First-principles data

Compound & System & Theory & Remark & Result \\
\hline
Zr-doped 2H-MoSe₂ (P63/mmc) with 4.17% of Mo sites substituted (6.7×10²⁰ cm⁻³) & bulk layered crystal, periodic array of neutral dopants, at the undoped r2SCAN+rVV10 lattice & r²SCAN on r²SCAN+rVV10 geometries & not checked against measurements & change from spin-orbit coupling in the Fermi level's depth in the band (undoped host with as many holes in rigid bands) -0.019 eV \\
AlP (F-43m) with Se on 6.25% of the P sites (1.5×10²¹ cm⁻³) & periodic array of neutral dopants, at the undoped r2SCAN lattice & r2SCAN & not checked against measurements & change from spin-orbit coupling in the Fermi level's depth in the band (undoped host with as many electrons in rigid bands) 0.000 eV \\